Computed values

With r2SCAN+rVV10, we obtain for the band of the Si-H stretch of SiH2 bonded to two Ge (the higher in wavenumber of 2 such; one mode per cell) at the reacting site before the step Cl* + H* → HCl(g) (with both atoms from the first of two neighbouring top atoms that aren't dimerised (SiH-Cl and SiH-H); each site atom also has an outer H) on otherwise H-covered Ge(001)-2×1, with its top layer of Si (2.6 nm² cell) a mean length of the stretching bonds of 1.483 Å and a Cartesian force constant between the bond's two atoms (along the bond) of 16.9 eV/Å².

Calculations on the band of the antisymmetric Si-H stretch of SiH3 bonded to Ge (4 modes per cell) at the reacting site after the step Si2H6(g) → SiH3* + SiH3* (at the two atoms of one dimer (bare Ge and bare Ge)) on Si(001)-(2×1) slab with the remaining surface sites passivated by hydrogen (2.4 nm² cell) with r2SCAN+rVV10 (remark: the product may have lower forms) yield a mean length of the stretching bonds of 1.485 Å and a Cartesian force constant between the bond's two atoms (along the bond) of 16.7 eV/Å².

With PBEsol, we obtain for the band of the symmetric N-H stretch of hydrogen-bonded NH2 bonded to two Si (one mode per cell) at the reacting site after the step N-MoF5* + NH3 → N-MoF4(NH2)* + HF (earlier: MoF6 binds at N-H and loses F as HF; one surface proton had also moved) on β-Si₃N₄(0001) (NH₂: 6.0 nm⁻², NH: 6.0 nm⁻²) (1.5 nm² cell) (remark: the product may have lower forms) a mean length of the stretching bonds of 1.068 Å.

Calculations on the band of the Si-H stretch of SiH3 bonded to O (the higher in wavenumber of 2 such; one mode per cell) at the reacting site before the step O-H* + O-SiH3* → (O)2SiH2* + H2 (earlier: SiH3(NiPr2) binds at O-H and loses NiPr2 as HNiPr2) on amorphous SiO₂ surface model (OH coverage = 4.1 nm⁻²) (1.5 nm² cell) with rev-vdW-DF2 (remark: one small patch, and a learned potential made the glass) yield a mean length of the stretching bonds of 1.489 Å.

With r2SCAN+rVV10, we obtain for the band of the antisymmetric Hf-O stretch of O bonded to three Hf (mixed with the skeletal bend at Hf bonded to Cl and six O; one mode per cell) at the reacting site before the step O-HfCl3* + H2O → O-HfCl2(OH)* + HCl (earlier: HfCl4 binds at O-H and loses Cl as HCl) on hydroxylated (1̄11)-oriented monoclinic HfO₂ surface with 2.3 × 10¹⁴ terminal and 2.3 × 10¹⁴ bridging OH per cm² (1.3 nm² cell) a mean length of the stretching bonds of 2.020 Å, a Cartesian force constant between the bond's two atoms (along the bond) of 9.9 eV/Å² and a share of the named motion in the band of 40 %.

With rev-vdW-DF2, we obtain for the band of the Al-N stretch of NH2 bonded to Al (mixed with the motion of the slab's own bonds; one mode per cell) at the reacting site after the step N-H* + MoO2Cl2 → N-MoO2Cl* + HCl on AlN(10-10), with one NH2 on each top Al and one H on each top N (0.9 nm² cell) (remark: the product may have lower forms) a mean length of the stretching bonds of 1.839 Å.

With rev-vdW-DF2, we obtain for the band of the antisymmetric C-H stretch of CH3 bonded to N (the lower in wavenumber of 2 such; 2 modes per cell) at the reacting site after the step O-H* + SiMe2(NMe2)2 → O-SiMe2(NMe2)* + HNMe2 on hydroxylated α-Al2O3(0001), with 15.3 bridging OH per nm² (1.4 nm² cell) (remark: the product may have lower forms) a mean length of the stretching bonds of 1.109 Å.